gaseous Cu(acac)(CH3), acac: acetylacetonate by ωB97X-D3(BJ) => dipole moment μ 2.66 D
pair of In2S3 monolayers isostructural with α-In2Se3 and stacked fourfold side to fourfold side as AcBbA (lower) and BcCaB (upper), biaxial strain of -4%, stacking sequence read from the bottom up, capital letters denote anions by rev-vdW-DF2 (remark: not checked against measurements; a layer's own planes slip at some shifts, so it may keep its form only by symmetry) => E_VBM − E_vac (top side) -6.933 eV, energy of the conduction band bottom with the top-side vacuum level set to zero -6.058 eV
diamond cubic silicon [No. 227], substitutional tellurium neighboring substitutional tellurium, net spin moment: 1 μB for charge +1, 0 μB for charge 0 by DD-r2SCAN (remark: depends on the cell's size) => mass-weighted atomic displacement between the relaxed +1 and 0 charge states 0.96 amu^½ Å, largest atom displacement on changing charge state, +1/0 0.06 angstrom
a-InGaZnO (In:Ga:Zn = 1:2:1) with one O atom replaced by Cl by DD-PBE0 (remark: a learned potential made the glass; not checked against measurements; the sites that gave a value needn't be typical) => standard deviation over sites of the Fermi level, counted upwards from the conduction band minimum, at which the ion takes two electrons and parts into a neutral O vacancy and a distant ion (charge +1) 0.40 eV
bare Cu(111), band of the bend of CH bonded to two C (mixed with the bend of CH bonded to two C and Ru; bend of CH bonded to two C and Cu; one mode per cell) at the reacting site after the step RuCp2 → Ru(C5H5)* + C5H5*, 0.9 nm² cell by r2SCAN+rVV10 (remark: the product may have lower forms) => portion of the band attributable to the stated motion 46 %
Ga-site W with added H close to the a-Al2O3/a-InGa3Zn2O8 interface, 6.4 angstroms inside the InGa3Zn2O8 (amorphous) from interface 1 by DFT-HSE06 (remark: one site in one model; this method missed its lab check) => Fermi-contact term A_iso for W-183, atom of highest spin density, q = +3 -169.3 MHz
one S atom on free-standing graphene with a four-atom hole (one C and its three neighbours) by RPBE-D3(0) on r2SCAN+rVV10 geometries (remark: r2SCAN+rVV10 missed the one such barrier measured; bonds of the sheet break open; only between two bound sites, not for getting free; leaving the opening costs more; partly strain, at r2SCAN+rVV10's lattice constant) => activation energy for crossing the sheet from the site where it lands 0.17 eV
elementary step Al(CH3)3* + * → Al(CH3)2* + CH3* on Rh(100) by r2SCAN+rVV10//rev-vdW-DF2 (remark: this method puts whole depositions too far uphill) => reaction energy E_rxn, non-interacting separate adsorbates -0.18 eV
otherwise clean GaP(001)-2×4 with mixed dimers, reaction AsH3(g) + CH3* → AsH2* + CH4(g) (exchange with a surface group; the molecule's H atom bonds to the surface group's C atom, and the rest of the molecule stays on the surface) at a surface Ga atom, a neighbouring P bears H, 2.36 nm² cell by r2SCAN+rVV10 (remark: not checked against measurements; the barrier may be largely the molecule's release from another site) => transition-state energy relative to the adsorbed state 1.68 eV, energy of the transition state above the separated reactants 1.12 eV, ΔE‡_rev (adsorbed products) 1.84 eV
SiH2I2* dissociation to SiHI2* + H* on the (112) face of Si-terminated tetragonal MoSi2 carrying 4.0 PF3 per nm², lateral cell area: 1.24 nm² by rev-vdW-DF2 (remark: this method missed its lab check on clean surfaces' barriers; the surface itself rearranges; the layer rearranges into a lower form than its reference; an adsorbed state may be short-lived; the layer has a lower arrangement that the search missed; the search may have missed a lower arrangement of the layer; only an estimate, as no saddle converged) => activation barrier for the back reaction starting from separately adsorbed products 2.26 eV
amorphous ternary oxide containing gallium and zinc in a mole ratio of 2 to 1, O atom (bonded to 1 Ga and 2 Zn; 3.81 Å from the defect) at interstitial H (charge -1; as a hydroxyl; nearest metals Ga at 2.4 Å, Zn at 2.5 Å, Zn at 2.6 Å, Zn at 2.6 Å and Ga at 2.7 Å) by DFT-r2SCAN (remark: such values missed their lab check; a learned potential made the glass; metals trap two of the electrons; includes a lasting rearrangement of the glass) => ¹⁷O quadrupole coupling C_Q (eQV_zz/h) 5.04 MHz, EFG asymmetry parameter η 0.82
alpha-tin monoxide, nitrogen-on-oxygen substitution neighboring an indium-on-tin substitution, Cs geometry, charge q = -1 by HSE06 at r2SCAN's lattice => average N–Sn bond length over 3 bonds to the defect N 2.149 angstrom
N replacing O near the interface of an amorphous Al2O3 layer on amorphous InGaZn4O7, at a depth of 0.3 Å in amorphous Al2O3 from interface 1, with 1 Al, 1 Ga and 2 Zn nearest neighbors by DFT-HSE06 (remark: one site in one model; a metastable level; includes a wider rearrangement of the stack; this method missed its lab check; includes rebonding) => charge transition level above the a-InGaZn4O7 VBM for 0 → -1, at the fixed geometry of the initial charge state 2.71 eV, Franck-Condon shift in the final state of the 0 → -1 charge transition 1.49 eV, charge transition level above the a-InGaZn4O7 VBM for -1 → 0, at the fixed geometry of the initial charge state 0.16 eV, Franck-Condon shift in the final state of the -1 → 0 charge transition 1.06 eV, ΔQ between the relaxed geometries of charge states 0 and -1 13.3 amu^½ Å
Al2O3 on (0001) GaN, Al atom (bonded to 4 O at 1.74 to 1.80 Å; 2.5 Å from the defect's centre; 1.6 Å into the amorphous Al2O3 from the interface at the N face (000-1) of GaN) at an N vacancy (charge +3; 0.9 Å into the GaN from the interface at the N face (000-1) of GaN) in a stack by PBEsol ΔSCF on HSE06 geometries (remark: atoms' shifts narrowly missed their lab check; one small model of the interface; the glass has partly ordered; the frozen core made Al's shifts 12% off in test molecules) => Al 2p core-level shift relative to the same atom in the defect-free structure 1.25 eV, Al 2p initial-state shift referenced to the same atom without the defect 1.03 eV, core-hole screening contribution to the Al 2p shift with respect to the same atom in the absence of the defect 0.22 eV
inward transport of atomic carbon at the Al3Ta (110) facet terminated by aluminum, 1.4 C atoms/nm², from the lowest-energy site within 2.15 Å below the surface to the lowest-energy site at a depth of 2.15–5 Å by BEEF-vdW on rescaled rev-vdW-DF2 geometries (remark: not checked against measurements; a whole plane shifted sideways, so it may depend on the slab's size; a lower route may have been missed) => zero-point-exclusive overall barrier height 2.48 eV
luzonite-type AlGa3As4, gold-on-aluminum substitution, alloy with ordered site occupancies by DFT-HSE06 => luminescence band width at 300 K for capture of an electron by the defect with charge -1 0.23 eV
cristobalite-like germanium diselenide [No. 122], iridium-on-germanium substitution by DD-RSH-CAM => nearest-neighbor Ir-Se distance (charge state +1) 2.32 angstrom, magnitude of the Ir displacement from its lattice site for defect charge +1 0.02 angstrom, nearest-neighbor Ir-Se distance (charge state 0) 2.32 angstrom, magnitude of the Ir displacement from its lattice site for defect charge 0 0.19 angstrom, nearest-neighbor Ir-Se distance (charge state -1) 2.34 angstrom, magnitude of the Ir displacement from its lattice site for defect charge -1 0.48 angstrom
surface-hydroxylated α-Al2O3(0001) with bridge-bonded OH at an areal density of 15.3 nm⁻², gain peak (mostly the wag of CH2 bonded to C and Si) in the infrared difference spectrum (after less before, reacting groups only, field normal to the surface, 20 cm-1 line width) of the step O-H* + Si(nPr)Cl3 → O-Si(nPr)Cl2* + HCl, A_cell = 1.4 nm² by r2SCAN+rVV10 (remark: not checked against measurements; the product may have lower forms) => increase in IIR per cell, reported as one line of the same peak amplitude 5.3 km/mol
wurtzite AlN [P63mc], Ge on Al's site next to Y on Al's site, charge 0, spin 1/2, about C1 symmetry, nucleus: N with 3 Al at 1.87 to 1.92 Å and 1 Ge at 1.95 Å, 1.95 Å from the atom with the most spin by PBEsol on HSE06 geometries (remark: this charge is never the stable one) => isotropic part of the nitrogen-14 hyperfine tensor 63.5 MHz, ¹⁴N anisotropic hyperfine constant b (A∥ = a + 2b) 5.07 MHz, ¹⁴N NQCC 1.60 MHz, atomic spin population (Voronoi partitioning) 0.120 electrons
clean m-ZrO2(-111), O atom (in C2F3O2; bonded to C, and to Zr of the surface; one of 2 alike) of reacted CF3COOH (split into C2F3O2 (on Zr) and H (on O)), adsorbed at a surface density of 0.75 × 10¹⁴ per cm² by r2SCAN+rVV10 (remark: other products may be lower) => O-C bond distance 1.24 angstrom, bond length between adsorbate O and surface Zr 2.23 angstrom, height along the surface normal, measured from the adsorbate-free slab's topmost heavy atom 0.9 angstrom
second reaction intermediate of Si–N bond cleavage by H2O, assisted by NH3, in the Si(NHSiH3)2(NH2)-NHSiH3 cluster model of silicon nitride in water, 3 further explicit waters, etchant at 1 mol/L, associative path; at this point: adduct by ωB97M-V/SMD//B3LYP-D4 => Si-N Wiberg bond order (bond to the leaving group) 0.70, central Si atomic charge (IAO) 1.70 e, IAO charge q(N) of the leaving atom -1.15 e, Si–O Wiberg index for the newly created bond 0.56
bixbyite indium(III) oxide [No. 206], magnesium-on-indium substitution neighboring an aluminum-on-indium substitution, charge 0, spin 1/2, on the In site with 6 O at a mean 2.18 Å and the In site with 6 O at a mean 2.19 Å, about C1 symmetry, nucleus: In with 6 O at 2.13 to 2.35 Å, 2.35 Å from the atom with the most spin by DD-PBE0 on HSE06 geometries (remark: a lower, rearranged state exists) => e²Qq/h of ¹¹⁵In 196 MHz, atomic spin population (Voronoi partitioning) -0.005 electrons
antipolar Pbca phase of Hf0.5Zr0.5O2 with Sr substituted on 6.25% of the cation sites and 3.12% of the O sites vacant for charge compensation, epitaxially strained to the (001) plane of the polar phase at -2% biaxial strain, in its own lowest-energy orientation, single Hf15Zr15Sr2O62 SQS by DFT-r2SCAN (remark: not checked against measurements) => shortest edge length of the pseudo-cubic unit cell 4.957 angstrom, intermediate-length cell edge in the pseudocubic setting 5.184 angstrom, max(apc, bpc, cpc) 5.291 angstrom
gas-phase dissociative ionization e⁻ + BH2(SMe) → BH2 + SMe⁺ (rearranged) + 2 e⁻ by PBE0-D3(BJ)//ωB97X-D3(BJ) (remark: not checked against measurements) => 0 K thermochemical threshold energy 12.72 eV
amorphous ternary oxide containing indium and zinc in a mole ratio of 1 to 2, O atom (neighbours Zn at 1.94 Å (which has 4 O), Zn at 2.03 Å (3 O), In at 2.11 Å (5 O), Zn at 2.22 Å (5 O); 3.25 Å from the defect) at an O vacancy (charge 0; the missing O was bonded to 3 In and 2 Zn; nearest metals Zn at 1.6 Å, In at 1.9 Å, In at 2.4 Å, Zn at 2.4 Å and In at 2.7 Å) by r2SCAN ΔSCF (remark: not checked against measurements; a learned potential made the glass; includes a lasting rearrangement of the glass) => O 1s chemical shift in binding energy, referenced to the average of all O sites in the defect-free film -0.39 eV
Cl-precovered Ru(0001) (6.9 Cl per nm²) with adsorbed H2O, lateral cell area: 1.02 nm² by optB88-vdW//rev-vdW-DF2 (remark: the same calculation in rev-vdW-DF2 missed its lab check on clean surfaces) => adsorption energy ΔE_ads (exothermic negative) -0.77 eV, change in adsorbate binding energy from the clean surface (positive = weakened, negative = strengthened) -0.16 eV
polar orthorhombic (Pca21) ZrO2 with C on 1.56% of the anion sites and compensating vacancies on 1.56% of the O sites, supercell of Zr32CO62, σij = 0 for all components by DFT-r2SCAN (remark: not checked against measurements) => VRH bulk modulus 209 GPa, Hill-averaged shear modulus 98 GPa
tungsten growth reaction WBr5(gas) + 5/3 Al(CH3)3(gas) → W(solid) + 5/3 AlBr3(gas) + 5/2 C2H6(gas) by optB88-vdW//rev-vdW-DF2 (remark: this method missed its lab check, putting depositions too far uphill) => electronic energy change of the reaction, ΔE -5.39 eV, Gibbs free energy change at 200 °C for gaseous reactants and products each at 1 bar -5.63 eV, Gibbs free energy change at 300 °C for gaseous reactants and products each at 1 bar -5.71 eV, Gibbs free energy change at 400 °C for gaseous reactants and products each at 1 bar -5.78 eV
bilayer of GaSe-type GaInS2 (S-In-Ga-S from the bottom) on SnSe2 in AbC AccA stacking, atomic planes listed from the bottom, A/B/C for anions, layers strained to share one in-plane unit cell by HSE06 on r2SCAN+rVV10 geometries (remark: not checked against measurements) => computed energy band gap 1.40 eV
Rh_Si in C54-TiSi2(131) (Si/Ti termination, site depth 4.6 Å), cell edges a₀ < b₀ < c₀ by RPBE on rescaled rev-vdW-DF2 geometries (remark: the same calculation in rev-vdW-DF2 missed its lab check on pure metals) => Rh_Si defect formation energy with chemical potentials from solid Rh and solid Si 0.89 eV
trinickel silicide (Ni3Si) [No. 221], hafnium-on-silicon substitution by optB86b-vdW on r2SCAN geometries (remark: not checked against measurements) => Hf impurity formation energy, referenced to bulk Hf and bulk Si 0.31 eV
protonolysis reaction Ta(CH3)3Cl2(g) + HCl(g) → Ta(CH3)2Cl3(g) + CH4(g) by transition-state theory with Eckart tunneling on ωB97M-V//ωB97X-D3(BJ) (remark: this method missed its lab check on rates) => log10 of the high-pressure-limit rate constant (cm³ molecule⁻¹ s⁻¹) at 100 °C -18.5, log10 of the high-pressure-limit rate constant (cm³ molecule⁻¹ s⁻¹) at 200 °C -17.4, log10 of the high-pressure-limit rate constant (cm³ molecule⁻¹ s⁻¹) at 300 °C -16.6, log10 of the high-pressure-limit rate constant (cm³ molecule⁻¹ s⁻¹) at 400 °C -16.0